Ni adatom on a free-standing 1H-MoS2 monolayer with two neighbouring V_S2 column vacancies, top and bottom S missing in each by rev-vdW-DF2 on r2SCAN+rVV10 geometries (remark: the same calculation in r2SCAN+rVV10 missed its lab check) → depth of the deepest binding site below the free-atom energy (positive if bound) 4.32 eV, ETS (through-sheet penetration, free atom = 0) -2.76 eV, energy at the most stable site relative to an adatom on the pristine sheet -0.90 eV, energy of the penetration transition state referenced to the adatom on the pristine sheet 0.66 eV
Al on Ti's site in a stack of amorphous HfO2 between TiN(111) electrodes with 5.2 more O per nm², in the electrode's outer plane at interface 1, at a site bonded to 3 N + 3 O, 8.6×10¹³ per cm² by LAK (remark: one site in one model; not checked against measurements) → formation energy at the electrode's Fermi level, against fcc Al and hcp Ti 1.26 eV
tetragonal NbAl3 (I4/mmm), interstitial H diffusion by r2SCAN+rVV10 on rescaled r2SCAN geometries (remark: not checked against measurements) → energy barrier to diffusion parallel to the (001) plane uncorrected for zero-point vibrations 0.53 eV, ZPE-corrected (001) in-plane migration barrier (ZPE from r2SCAN) 0.54 eV
Mo (Im-3m), interstitial H by r2SCAN meta-GGA → Ω_rel (supercell size: 216 sites) 3.1 Å^3, minimum interatomic distance between the defect atom and Mo 1.83 Å, Bader charge of the H defect atom -0.56 e